Computed values

DFT (LDA) run on VZnO₂S (P4/mmm, #123) (remark: doubtful) finished: spin polarization near EF = 19.77 %